Calculated properties

transition-state theory on optB88-vdW//r2SCAN+rVV10 (no better than guessing on published processes) gives the initial uptake of MoO2Cl2 after the inhibitor (dimethylamino)trimethylsilane (100 Pa; a layer with a one-molecule gap in each cell wherever it stays) on bare Mo(110) versus 4H-SiC(0001), with one H on each top Si atom (precursor at 10 Pa) (remark: r2SCAN+rVV10 missed its lab check on sticking probabilities; first steps on ideal surfaces, not a film's selectivity; this approach missed its lab check on selectivity; uptake on Mo(110) may be too high) a log10 of the uptake rate on Mo(110) over that on H-terminated SiC (250 °C) of 12.9.